Simulation summary

## Pt3W (P63/mmc, #194)
PET-OMat-S (machine-learned potential) results
formation energy per atom: -0.21 eV per atom

## CsKTe (R-3m, #166)
r²SCAN results
formation energy per atom: -1.22 eV per atom

## Zr3TiC (Pm-3m)
WC results
formation energy per atom: -0.26 eV per atom

## KRbZnSe2 (Ima2)
MACE-MPA-0+D3(BJ) (machine-learned potential) results
formation energy per atom: -1.07 eV per atom

## Mg3RuTi2 (P4/mmm, #123)
optB88-vdW results
remark: doubtful: it includes the strain energy of another functional's geometry
formation energy per atom: -0.14 eV per atom

## ordered Sr0.5Ca0.5Te (P4/mmm, #123)
PBEsol+D3 results
formation energy per atom: -1.78 eV per atom

## Au2Ga2MgSr (P-3m1, #164)
SevenNet-0 (machine-learned potential) results
formation energy per atom: -0.59 eV per atom

## ScCuO2 (P-421m)
GGA-PBEsol results
formation energy per atom: -2.20 eV per atom